Computed values

DFT (PBEsol) run on ordered Zr₀.₂₅Ti₀.₇₅Si [Pmm2, no. 25] finished: formation energy = -0.6 eV per atom
DFT (PBEsol) run on HgCdOSe [P3m1, no. 156] finished: formation energy = -0.4 eV per atom
DFT (PBE) run on Pt₃Mg₃Sn₂ [Pmm2, no. 25] finished: formation energy = -0.5 eV per atom
PW91 run on CuPdNiIn [F4̄3m, no. 216] finished: formation energy = -0.2 eV per atom